{"compound": "InGaZnO4 (R3m) containing 1.4×10²¹ cm⁻³ of Re_Zn defects (11.1% of Zn sites)", "system": "crystal with Ga and Zn in separate layers, periodic array of neutral dopants, at the undoped r2SCAN lattice, site symmetry 1, no spin-orbit coupling", "method": "LAK on r2SCAN geometries", "remark": "not checked against measurements; another form is close in energy, and other methods may prefer it", "Fermi level above the conduction band edge (undoped host with as many electrons in rigid bands) [eV]": 1.309, "density of states at the Fermi level (undoped host with as many electrons in rigid bands) [per eV per cm³]": 2.1e+21}